First-principles data

Within PET-OMAD-S (machine-learned potential), tetragonal ordered Mg0.2Zn0.8S (I-4) is found to have an E_f of -0.9 eV per atom. Within r²SCAN, tetragonal IrRu3Sc6Tl2 (I4mm) is found to have an E_f of -0.7 eV per atom. Within rVV10, monoclinic Ge2HgMgTe4 (P2/m) (remark: doubtful: it includes the strain energy of another functional's geometry) is found to have an E_f of -0.2 eV per atom. Within MACE-MPA-0 (machine-learned potential), Ge4SSeTe2 (R3m) is found to have an E_f of -0.1 eV per atom. Within rVV10, monoclinic Pt3Se4Te2 (C2/m) is found to have an E_f of -0.3 eV per atom. MgNi2O3 (C2/m) was studied in HSE06, where its E_f equals -1.9 eV per atom. orthorhombic CsCu2Na4RbS4 (Cmmm) was studied in r²SCAN, where its E_f equals -1.1 eV per atom. trigonal Ca3Cu2Mg2P4 (P-3m1) was studied in optPBE-vdW, where its E_f equals -1.0 eV per atom. orthorhombic Ge2Pt5RuSi (Amm2) was studied in PBEsol, where its E_f equals -0.4 eV per atom. Within SevenNet-l3i5+D3(BJ) (machine-learned potential), trigonal AcCuO6S (P312) is found to have an E_f of -1.5 eV per atom. TaWTi2C4 (R3m) was studied in RPA@r2SCAN, where its E_f equals -0.6 eV per atom. tetragonal CaP2Sn (I-42d) was studied in r²SCAN, where its E_f equals -0.6 eV per atom. Within rVV10, trigonal AgAu2InSb (P3m1) is found to have an E_f of 0.0 eV per atom. YRhAgZn (F-43m) was studied in PBEsol, where its E_f equals -0.4 eV per atom. monoclinic MgP2Sb2Si2Zn (C2) was studied in PET-OMAD-S (machine-learned potential), where its E_f equals -0.1 eV per atom. Within r²SCAN, rhombohedral AlGa4NSb4 (R3m) is found to have an E_f of 0.0 eV per atom.